First-principles data

Crystal & Case & Theory & Shortest Pt–Pt bond length [Å] & Longest Pt–Pt bond [Å] & Pt(surface)-Cl(adsorbate) bond distance [Å] \\
\hline
bare (111)-oriented platinum surface & surface Pt atom (bonded to 9 Pt, and to Cl of the adsorbate; level with the adsorbate-free surface's top heavy atom; one of 3 alike) beside adsorbed atomic Cl, coverage 0.94 × 10¹⁴ cm⁻² & r²SCAN+rVV10 & 2.68 & 2.99 & 2.46 \\